Task: estimate the PET-OMAD-S (machine-learned potential) result for Li2GeMoO6 [R-3] (at 4 GPa).
Answer: volume per atom 9.3 Å³/atom